DFT results

Crystal & Symmetry & Method & Calculated smallest direct gap [eV] \\
\hline
orthorhombic beryllium silicon nitride & #33 & HSE06+D3(BJ) & 6.685 \\
trigonal GaSbCl$_3$I$_3$ & #143 & PBE+D3(BJ) & 1.813 \\
trigonal Zn$_3$Hg$_3$Mg$_2$S$_8$ & #156 & GGA-PBE & 0.431 \\
monoclinic Hf$_3$Si$_3$N$_8$ & #5 & HSE06@PBE & 3.077 \\